DFT results

compound & case & method & remark & segregation energy from a substitutional site in bulk W (negative if bound) [eV] \\
\hline
Al at the bcc W Σ5 (310)[001] symmetric tilt GB & substituting for W 2.1 Å from the boundary plane, one solute atom per 0.79 nm² & DFT-r2SCAN & this method missed its lab check & -0.05 \\